Simulation summary

Crystal, Symmetry, Case, Method, Remark, Density of states N(E) averaged over approximately E_F ± 0.4 eV [states/eV per atom]
HfZrV2S8, "P2/m, no. 10", spin polarisation off, LDA (VWN), doubtful, 0.580
Na2V3S6Te, "P-62m, no. 189", -, vdW-DF-cx, "doubtful: the average over energy may be far from the value at the Fermi level itself, and can even change the other way", 0.422